First-principles data

K$_4$TeO$_5$ in I4, #79; DFT (r2SCAN) (remark: or more); smallest principal effective mass of holes: 50.00 m_0; effective hole mass m$_h$* along the direction of largest mass: 50 m_0
ZnBe$_2$S$_3$ in Imm2, #44; hybrid DFT (HSE06); calculated minimum direct band gap: 4.10 eV; crystal density: 3.11 g/cm³; E$_{hull}$ (compound itself excluded from the hull): 23 meV atom⁻¹
Cu$_{11}$CoIn$_4$S$_{16}$ in P-4m2, #115, compare: mixture; DFT (PBEsol); V$_{PBEsol}$: 18.54 A^3/atom; PBEsol formation energy: -0.378 eV/atom; highest PBEsol on-site magnetic moment: 0.00 μB
NbVB2 in Amm2; DFT (r2SCAN); crystal density: 6.69 g/cm³; E$_{hull}$ (compound itself excluded from the hull): 51 meV atom⁻¹; cohesive energy per atom: 6.70 eV/atom; total DOS at the Fermi energy: 0.27 per eV per atom
TmTa$_5$B$_{12}$ in P2/m, #10; DFT (r2SCAN); volume per atom: 9.4 A^3/atom
Mg3W3Si4O10S6F2 in P1; r2SCAN+rVV10; volume per atom: 13.9 A^3/atom
YBeSi in P6$_3$/mmc, #194; DFT (PBEsol); enthalpy of formation: -0.71 eV/atom
MgCuSn in P-6m2, #187; r2SCAN, from the optical spectrum; Drude plasma frequency: 4.51 eV
Ni8AlGe3 in Pm, (013) surface, no spin; DFT (r2SCAN); specific surface energy: 1.67 J m⁻²
Mg2RuIrO6 in R3; DFT (r2SCAN); crystal density: 7.02 g/cm³; E$_{hull}$ (compound itself excluded from the hull): 86 meV atom⁻¹; cohesive energy per atom: 5.14 eV/atom
TlBaLaSi3O9 in P-1; hybrid DFT (HSE06); phonon thermal conductivity κ$_{ph}$ at room temperature in the best heat-conducting direction, calculated with HSE06: 1.16 W m-1 K-1
TlVTeO$_6$ in Ima2, #46, temperature: 300; hybrid DFT (HSE06); c-axis lattice thermal conductivity at room temperature from the Boltzmann transport equation with HSE06: 1.16 W m-1 K-1
ZrSiO$_4$ in Cmcm, #63, temperature: 300; DFT (r2SCAN); κ$_L$ along the highest-κ direction at room temperature (r2SCAN, BTE): 8.16 W m-1 K-1; average lattice thermal conductivity κ$_L$ at room temperature without isotope scattering (Boltzmann transport equation, r2SCAN): 6.56 W m-1 K-1; relative weight of four-phonon processes in the scattering of heat-conducting phonons at room temperature (r2SCAN Boltzmann transport): 9.7 %; phonon mean free path at 50% cumulative lattice thermal conductivity at room temperature (BTE, r2SCAN): 17.6 nm; phononic thermal conductivity κ$_{ph}$ parallel to the crystallographic a axis at room temperature from the BTE at the r2SCAN level: 7.52 W m-1 K-1; phonon thermal conductivity along b at room temperature from r²SCAN Boltzmann transport calculations: 3.84 W m-1 K-1; vs observed: ZrSiO4 (zircon, I41/amd): thermal conductivity 0.0401 W/(cm K), or 4.01 W/(m K) (single crystal, in the basal plane, 318.7 K, natural crystal with some impurity)
Li3MgNiO2F3 in P4/nmm; DFT (r2SCAN); shear modulus G: 79 GPa; modulus of elasticity in tension: 193 GPa
Ca$_2$FePdH$_6$ in Fm-3m, #225, temperature: 600, doping: 21; DFT (r2SCAN); Fermi surface complexity factor at an electron concentration of 10²¹ cm⁻³ and 600 K: 3.1; best-to-worst-axis S²σ ratio at 600 K, at the electron concentration that maximises the best-axis S²σ: 1.0; N$_v$*K* (p = 10²¹ cm⁻³, T = 600 K): 12.8; p-type power factor anisotropy at 600 K (best-axis peak over worst-axis value at the same doping): 1.0
TiO(SeO$_3$) in C2/c, #15; DFT (r2SCAN); high-frequency relative permittivity: 4.87